Within r2SCAN+rVV10, SiMe3(OEt) adsorbed on Ru(0001), with a full layer of H in fcc hollows (adsorbed as the whole molecule, 0.99 per square nanometre) is found to have a closest nonbonded contact between adsorbate H and surface Ru of 2.94 Å.